Calculated properties

crystal & symmetry & case & functional & remark & result \\
\hline
ZrO$_{2}$, tetragonal, S.G. P42/nmc, 6.25% of cation sites occupied by Ce & - & stress-free, one quasi-random Zr30Ce2O64 cell & HSE06 & the same calculation in r2SCAN+rVV10 missed its lab check & one third of the trace of the static dielectric tensor at fixed strain 51.6; lowest eigenvalue of the clamped static dielectric tensor 19.4; intermediate principal static dielectric constant at constant strain 66.8; largest eigenvalue of the static dielectric tensor at fixed strain 68.6 \\
rutile-phase TiO$_{2}$ containing 1 Mg and 2 Ta in place of Ti atoms per 8 formula units & - & lowest arrangement found, stress-free, space group Imm2, the ideal rutile cell's axes a ≤ b, single domain at 0 K and fixed strain & r²SCAN+rVV10 with PBEsol's Born charges and ε∞ & this method missed its lab check; functionals disagree on how polar it is; the cell is polar, so this may be a frozen ferroelectric's response; undoped rutile TiO2 comes out much too soft & isotropic average of the static dielectric tensor 135; total (electronic + ionic) dielectric constant along a 129; static permittivity ε$_{b}$ 129; static dielectric constant along c 148 \\
bare TiN(100) & - & reaction [C2H3O2]* + Mo(NtBu)2(NMe2)2 → NMe2* + [C2H3O2]Mo(NtBu)2(NMe2)* (Mo(NtBu)2(NMe2)2 = bis(tert-butylimido)bis(dimethylamido)molybdenum) at a full inhibitor layer of acetic acid (bound by AcOH → C2H3O2* + ½ H2; 5.6 per nm²), 1.78 nm² cell, gas at 10 Pa & transition-state theory on rev-vdW-DF2//r²SCAN+rVV10 & not checked against measurements; from a constrained structure, not a true saddle; its electronic state is in doubt; with estimated vibrations & Arrhenius E$_{a}$ of the reaction from the adsorbed state at 250 °C 4.13 eV; log10[k(250 °C)/s⁻¹] for the adsorbed precursor state reacting -31.2 \\
an O vacancy near the interface of Al2O3 on Si(001) & - & 6.7 Å into the amorphous Al2O3 from interface 1, the upper (001) face of Si against Al2O3, at a site bonded to 3 Al & HSE06 & one site in one model; shallow levels aren't counted; includes a wider rearrangement of the stack; a lower structure may be missing & stable charge state at the Si VBM 2 e; stable charge state at the Si CBM 0.00 e \\
hydroxylated α-cristobalite SiO$_{2}$(101) (single silanols, 4.9 OH/nm²) & - & band of the O-H stretch of weakly hydrogen-bonded OH bonded to Si (one mode per cell) at the reacting site after the step O-H* + GaMe3 → O-GaMe2* + CH4, 1.6 nm² cell & r²SCAN+rVV10 & the product may have lower forms & average length of the bonds undergoing the stretching vibration 0.971 angstrom; Cartesian interatomic force constant along the bond 45.7 eV/Å²; d$_{HB}$(H···O) 2.23 angstrom \\
indium phosphide (InP) & - & O$_{P}$, net spin 0 μB at charge +1 and 1 μB at charge 0 & HISS & such values missed their lab check & vertical optical emission energy, conduction band to defect, charge +1 before capture 0.19 eV; vertical optical transition energy for electron ionization at q = 0 0.46 eV; vertical photoluminescence energy for hole capture at charge 0 1.27 eV; vertical absorption energy for exciting a valence band electron to the defect at charge +1 1.53 eV \\
MgO(100) at zero adsorbate coverage & - & ligand transfer O* + SOCl2 → O-SOCl* + Cl*, which hands Cl to a top Mg atom (originally bonded to 5 O), 1.41 nm² cell & r²SCAN+rVV10 & not checked against measurements; a lower path may exist; its electronic state is in doubt; the ligand ends on another atom; the saddle may be that of another motion & activation energy from the adsorbed state 0.91 eV; ΔE$_{TS}$ (relative to the separated reactants) 0.07 eV; reverse barrier (from the adsorbed state) 1.95 eV; overall barrier height, max(E$_{j}$ − E$_{i}$) for state j after state i 0.91 eV \\
surface reaction WF$_{2}$* + H* ⟶ WF* + HF* on the W(110) slab & - & - & rev-vdW-DF2 & this method missed its lab check; only an estimate, as no saddle converged & transition-state energy relative to the separately adsorbed reactants 1.93 eV \\
reaction 3 RhCp(CO)2(g) + 4 SiH3CH3(g) → Rh3Si4(s) + 19/5 CpH(g) + 6 CO(g) + 81/10 H2(g) & - & - & rev-vdW-DF2 & this method missed its lab check, putting depositions too far uphill & reaction energy (electronic) 2.22 eV; free energy change of the reaction at 200 °C, 1 bar of each gas -4.85 eV; free energy change of the reaction at 300 °C, 1 bar of each gas -6.12 eV; free energy change of the reaction at 400 °C, 1 bar of each gas -7.39 eV \\
C40 TaSi2 & P6422 & - & r²SCAN+rVV10//rev-vdW-DF2 & not checked against measurements & harmonic-level free energy change on formation from the elements at 200 °C -0.471 eV/atom; harmonic-level free energy change on formation from the elements at 300 °C -0.469 eV/atom; harmonic-level free energy change on formation from the elements at 400 °C -0.466 eV/atom \\
zinc oxide (ZnO) & - & Fe$_{Zn}$, charge +1, 5 unpaired electrons, no free-carrier scattering, 1e20 defects/cm³ & HSE06 (partly with r²SCAN force constants) + T-matrix and Boltzmann transport & the same calculation in r2SCAN missed its lab check on dopants that give free carriers; the defect's scattering is probably a little low; leaves out scattering by the defect's spin or reorientation & mean phonon relaxation rate due to defect scattering at 1.5 THz 0.24 ns⁻¹; mean phonon relaxation rate due to defect scattering at 2 THz 0.80 ns⁻¹; mean phonon relaxation rate due to defect scattering at 3 THz 7.0 ns⁻¹; mean phonon relaxation rate due to defect scattering at 4 THz 16 ns⁻¹ \\
gaseous zirconium tetrafluoride (ZrF4) & - & F atom (bonded to Zr; one of 4 alike), isolated molecule & PBEsol ΔSCF on r²SCAN+rVV10 geometries & its lab check passed, but lacked some of these elements & vacuum-referenced F 1s core-level binding energy calibrated against one experimental peak 692.44 eV; F 1s XPS chemical shift referenced to the F atom bonded to H in the free HF molecule -1.87 eV \\
ZrN & Fm-3m & randomly placed O atoms on N sites, 2.9 per 100 lattice sites, or 6% of the N sites & r²SCAN on PBEsol geometries & - & approximate Zr share of the projected DOS at the Fermi level 83 %; approximate N share of the projected DOS at the Fermi level 16 %; approximate O share of the projected DOS at the Fermi level 1 % \\
SiH$_{2}$Cl$_{2}$* → SiH$_{2}$Cl* + Cl* on Co-precovered Co/Si-terminated CoSi(100) (20.5 Co/nm²) & - & 1.17 nm² cell & harmonic transition-state theory on optB88-vdW//rev-vdW-DF2 & the same calculation in rev-vdW-DF2 missed its lab check on clean surfaces' barriers; an adsorbed state may be short-lived; the saddle is mainly another motion than the bond's breaking; further bonds break past the saddle & log10 of the reverse rate coefficient in s⁻¹ per surface site at 300 °C, for unit coverages of the reacting species -7.3 \\
cubic indium oxide & - & Hf$_{In}$, on the 24d site with 6 O neighbours at a mean 2.19 Å & r²SCAN with HSE06 band edges + a hydrogenic model with r²SCAN's band mass & spin-orbit coupling matters here, and is left out; less sure for a partly filled d or f shell; the host's gap may be too narrow; this method missed its lab check & (+1/0) CTL above the VBM 2.58 eV; (+1/0) CTL below the CBM 0.03 eV \\
monoclinic hafnium oxide & - & H$_{i}$–N$_{i}$ complex, net spin 0 μB at charge 0 and 1 μB at charge -1 & DD-r²SCAN + one-dimensional multiphonon theory with HSE06 coupling & a lower electronic state was found; one charge is never the lowest (negative U); the host also self-traps holes; other routes probably dominate; such values missed their lab check badly, and real capture can be far faster & direct non-radiative multiphonon capture cross-section for holes at 300 K, defect initially in charge state -1 5.7e-20 cm² \\